Simulation summary

## Mg2Rh, (110) film, about 11 Å thick, with Ti for the outermost Mg
rMS-RPBEl results
density of states within about 0.2 eV of the Fermi level: 0.729 states/eV per atom

## V2O3 (divanadium trioxide) in #12, (1 0 0) facet, 19.9 Å thick film
EV93 results
density of states within about 0.2 eV of the Fermi level: 0.598 states/eV per atom

## PtNb2Se6 in C2/m
HSE06+D3(BJ) results
density of states within about 0.2 eV of the Fermi level: 0.138 states/eV per atom

## MoPd5, (10-10) slab, t_film ≈ 8 Å, surface ∥ parent {11-20}_hex
SCAN+rVV10 results
density of states within about 0.2 eV of the Fermi level: 0.957 states/eV per atom

## Ni3Te2Se4 in #12
HSE06 results
density of states within about 0.2 eV of the Fermi level: 0.406 states/eV per atom

## (1 1 0)-oriented BaPt3As surface in #63, 10.9 Å thick film
HSE06 results
density of states within about 0.2 eV of the Fermi level: 0.274 states/eV per atom

## (0 1 0)-oriented MgHf5N6 surface in #12, 14.2 Å thick film
r2SCAN results
density of states within about 0.2 eV of the Fermi level: 0.346 states/eV per atom

## (0 1 0)-oriented Sc6Se2S3 surface in #12, 16.4 Å thick film
r2SCAN+D3(BJ) results
density of states within about 0.2 eV of the Fermi level: 0.553 states/eV per atom

## (10-10)-oriented Y6GaSb2 surface in #189, 7.1 Å thick film
SG4 results
density of states within about 0.2 eV of the Fermi level: 1.416 states/eV per atom

## (11-20)-oriented Ti2GaC MAX phase surface, 4.6 Å thick film
HSE06 results
density of states within about 0.2 eV of the Fermi level: 0.442 states/eV per atom

## Co3CuAl4 in #123
PBEsol results
density of states within about 0.2 eV of the Fermi level: 0.378 states/eV per atom
shear modulus (Hill average): 105.2 GPa
Young's modulus (Hill average): 262.7 GPa
elastic constant C11: 287.5 GPa
elastic constant C12: 120.1 GPa
elastic constant C13: 129.0 GPa

## (1 1 0)-oriented BaCa2Mg surface in #99, 11.6 Å thick film
HSE06 results
remark: doubtful
density of states within about 0.2 eV of the Fermi level: 1.098 states/eV per atom

## CaPdAs2 in #63
BLYP results
density of states within about 0.2 eV of the Fermi level: 0.357 states/eV per atom

## (11-20)-oriented UAuSn surface in #194, 10.0 Å thick film
PBEsol results
density of states within about 0.2 eV of the Fermi level: 1.449 states/eV per atom
spin polarisation near the Fermi level: 56.80 %
largest spin moment on one atom: 2.473 μB

## Sr (strontium) in #229, (1 1 1) facet, 13.5 Å thick film
r2SCAN+rVV10 results
density of states within about 0.2 eV of the Fermi level: 1.541 states/eV per atom

## Ca2Bi3 in C2/m
HSE06 results
density of states within about 0.2 eV of the Fermi level: 0.374 states/eV per atom

## Co5Ni2, (001) slab, t_film ≈ 11 Å, surface ∥ parent {210}_cubic
PBEsol results
density of states within about 0.2 eV of the Fermi level: 1.043 states/eV per atom
spin polarisation near the Fermi level: -70.37 %
largest spin moment on one atom: 1.989 μB

## (1 1 0)-oriented Zr5RuFe4 surface in #123, 8.9 Å thick film
PBEsol results
density of states within about 0.2 eV of the Fermi level: 1.001 states/eV per atom
spin polarisation near the Fermi level: -43.58 %
largest spin moment on one atom: 1.256 μB

## (1 0 0)-oriented SrMg4Ga2 surface in #65, 9.0 Å thick film
optB88-vdW results
remark: doubtful
density of states within about 0.2 eV of the Fermi level: 0.464 states/eV per atom

## (1 1 0)-oriented NiPS surface in #29, 7.7 Å thick film
BEEF-vdW results
density of states within about 0.2 eV of the Fermi level: 0.437 states/eV per atom

## V5Sb4 in #87
PBEsol results
density of states within about 0.2 eV of the Fermi level: 0.655 states/eV per atom

## MoRu2, (0001) slab, about 13 Å thick, with nickel in place of the outermost ruthenium
vdW-DF3-opt1 results
density of states within about 0.2 eV of the Fermi level: 0.899 states/eV per atom

## (1 1 0)-oriented V2WFe surface in #225, 4.2 Å thick film
PBEsol results
density of states within about 0.2 eV of the Fermi level: 1.329 states/eV per atom

## Y2Zr2N3 in #12
LDA (VWN) results
density of states within about 0.2 eV of the Fermi level: 0.368 states/eV per atom